{"compound": "Cs2NbI4Br2", "space_group": "I4/mmm, no. 139", "method": "r2SCAN+rVV10", "n-type DOS effective mass [m0]": 2.4, "conduction band effective density of states Nc at 300 K [per cm³]": 9.4e+19, "energy of the next same-spin conduction band above the lowest conduction band [eV]": 0.07, "hole eff. mass [m0]": 6.5, "hole DOS effective mass [m0]": 5.1, "effective DOS Nv (T = 300 K) [per cm³]": 2.9e+20}
{"compound": "C21H30CuF6Sb", "space_group": "R3, no. 146", "method": "r2SCAN+rVV10", "number of electrons in occupied 5p states per Sb atom": 0.8, "band center ε_5p − E_VBM of occupied Sb states [eV]": -6.21, "number of electrons in occupied 1s states per H atom": 0.7, "band center ε_1s − E_VBM of occupied H states [eV]": -4.56, "number of electrons in occupied 2p states per F atom": 5.6, "band center ε_2p − E_VBM of occupied F states [eV]": -4.12}
{"compound": "La6As2PS3", "space_group": "C2/m, no. 12", "method": "r2SCAN+rVV10", "La–P nearest-neighbor distance [angstrom]": 2.97, "La–S nearest-neighbor distance [angstrom]": 2.99, "La–As nearest-neighbor distance [angstrom]": 3.01}
{"compound": "IrZn4", "space_group": "I4/m, no. 87", "method": "r²SCAN", "ħω_p (intraband, unscreened) [eV]": 5.16, "minimum unscreened plasma energy over polarizations [eV]": 4.89, "energy of the lowest-lying plasmon [eV]": 15.69, "solar energy absorption of an opaque layer [%]": 43, "T_lum (film thickness 10 nm) [%]": 21, "spectral width of the hyperbolic regime [eV]": 0.00}
{"compound": "Cs2NaCuF6", "space_group": "Fm-3m", "method": "r²SCAN", "magnetization M [μB per atom]": 0.00}
{"compound": "Sr2SeS", "space_group": "P4/nmm, no. 129", "method": "r2SCAN+rVV10", "second-order elastic constant C11 [GPa]": 91.7, "second-order elastic constant C12 [GPa]": 41.8, "second-order elastic constant C13 [GPa]": 16.4, "second-order elastic constant C33 [GPa]": 118, "second-order elastic constant C44 [GPa]": 24.9, "second-order elastic constant C66 [GPa]": 50.6}
{"compound": "Ba2Au2HgH6", "space_group": "C2/m, no. 12", "method": "r²SCAN", "valence-band separation Ev1 − Ev2 [eV]": 0.58}
{"compound": "Ca2Mo2Si2C", "space_group": "C2/m", "method": "r²SCAN", "Bader volume averaged over Ca sites [Å³]": 13.3, "Bader volume averaged over Mo sites [Å³]": 18.1, "Bader volume averaged over Si sites [Å³]": 24.1, "Bader volume averaged over C sites [Å³]": 16.7}
{"compound": "Cs2ThPuS4", "space_group": "P2/m", "method": "r2SCAN+rVV10", "Th–S nearest-neighbor distance [angstrom]": 2.79, "Pu–S nearest-neighbor distance [angstrom]": 2.87, "Cs–S nearest-neighbor distance [angstrom]": 3.45}
{"compound": "SrSnF4", "space_group": "P4/nmm, no. 129", "method": "r2SCAN+rVV10", "second-order elastic constant C11 [GPa]": 119, "second-order elastic constant C12 [GPa]": -6.1, "second-order elastic constant C13 [GPa]": 25.4, "second-order elastic constant C33 [GPa]": 36.2, "second-order elastic constant C44 [GPa]": 10.1, "second-order elastic constant C66 [GPa]": 14.5}
{"compound": "Rb2Mn(SeO4)2·6H2O", "space_group": "P2_1/c, no. 14", "method": "r2SCAN+U", "E_hull [meV per atom]": 0.0, "density [g/cm³]": 2.79, "experiment": "density 2.763 g/cm³"}
{"compound": "YBiO3", "space_group": "R3c, no. 161", "method": "r2SCAN shifted to the HSE06 gap", "refractive index in the long-wavelength limit": 2.18, "high-frequency dielectric constant": 4.73, "n at 589 nm": 2.25, "long-wavelength refractive-index anisotropy": 0.022, "birefringence (λ = 589 nm)": 0.028, "V-number": 22}
{"compound": "SnV3Cl8", "space_group": "R-3m, no. 166", "method": "r2SCAN+U+rVV10 shifted to the HSE06 gap", "direct absorption onset at α = 1 μm⁻¹ [eV]": 3.75, "theoretical onset energy in excess of the band gap Eg [eV]": 0.37, "direct absorption onset at α = 10 μm⁻¹ [eV]": 4.34, "linear absorption coefficient (direct transitions, 589 nm) [per μm]": 0.00, "ideal solar cell efficiency η (thickness L = 0.5 μm, direct absorption) [%]": 0.9}
{"compound": "Y2Zn4GaAl3", "space_group": "P-4m2, no. 115", "method": "r²SCAN", "Drude plasma energy ħΩ_p [eV]": 4.51, "Fermi velocity vF (rms) [×10⁵ m/s]": 7.63, "resistivity–mean free path product (ρλ) [×10⁻¹⁶ Ω m²]": 19.9, "smallest principal plasma frequency [eV]": 3.34, "ħω_p (max) [eV]": 5.00, "electrical resistivity times electron mean free path (ρ·λ) for transport along the best axis [×10⁻¹⁶ Ω m²]": 17.1}
{"compound": "RbAgAu2S2", "space_group": "C2/m, no. 12", "method": "r2SCAN+rVV10", "second-order elastic constant C46 [GPa]": 0.6}
{"compound": "CuCoSiS4", "space_group": "Imma, no. 74", "method": "r2SCAN shifted to the HSE06 gap", "refractive index in the long-wavelength limit": 3.27, "high-frequency dielectric constant": 10.7, "n at 589 nm": 4.12, "long-wavelength refractive-index anisotropy": 0.111, "birefringence (λ = 589 nm)": 0.234, "direct absorption onset at α = 1 μm⁻¹ [eV]": 1.69}
{"compound": "C18H28Cl2F10P2Pd", "space_group": "P-1, no. 2", "method": "r2SCAN+rVV10", "theoretical E_gap [eV]": 2.70}
{"compound": "HfTiC", "space_group": "P3m1", "method": "r²SCAN", "wavelength of the dip in R(λ) [nm]": 560, "R at the reflectance dip [%]": 32}
{"compound": "Mg6AuAl2", "space_group": "P-62m", "method": "r²SCAN", "interband imaginary permittivity ε″ at 3 eV": 7.2, "interband imaginary permittivity ε″ at 5 eV": 1.5}
{"compound": "C14H10O4Sn", "space_group": "P-1, no. 2", "method": "r2SCAN+rVV10", "n-type DOS effective mass [m0]": 4.6, "conduction band effective density of states Nc at 300 K [per cm³]": 2.5e+20, "CB1–CB2 separation [eV]": 0.02, "hole eff. mass [m0]": 6.8, "hole DOS effective mass [m0]": 7.8, "effective DOS Nv (T = 300 K) [per cm³]": 5.5e+20}
{"compound": "LiCuPu2O8", "space_group": "Cmmm, no. 65", "method": "r2SCAN+U", "number of electrons in occupied 3d states per Cu atom": 9.2, "normalized first moment of the occupied Cu 3d projected density of states about EF [eV]": -2.35, "number of electrons in occupied 6d states per Pu atom": 1.5, "normalized first moment of the occupied Pu 6d projected density of states about EF [eV]": -4.15, "number of electrons in occupied 5f states per Pu atom": 4.7, "normalized first moment of the occupied Pu 5f projected density of states about EF [eV]": -2.41}
{"compound": "Sr2Pd5Ag5", "space_group": "Pmmm, no. 47", "method": "r²SCAN", "average Bader charge of Sr [e]": 1.46, "average Bader charge of Pd [e]": -0.42, "average Bader charge of Ag [e]": -0.16}
{"compound": "ZrSbH", "space_group": "P-6m2, no. 187", "method": "r²SCAN", "Vzz(Zr) [×10²¹ V/m²]": -0.28, "Zr quadrupolar asymmetry parameter ηQ": 0.00, "Zr NQCC (absolute value) [MHz]": 1.21, "position of the highest-frequency peak in the zirconium NQR spectrum [MHz]": 0.364, "Vzz(Sb) [×10²¹ V/m²]": 0.82, "Sb quadrupolar asymmetry parameter ηQ": 0.00}
{"compound": "Sc3PtAl3Sn2", "space_group": "P-62m, no. 189", "method": "r²SCAN", "average interband ε₂ between 800 and 2500 nm": 16}